Calculated properties

Crystal	System	Theory	Remark	Substitutional energy [eV]
tetragonal spinel ZnV$_2$O$_4$	Cd-on-vanadium substitution, 1 in 8	r2SCAN	not the ground state; doubtful: the cell's symmetry or starting geometry may have kept it from a lower structure	3.4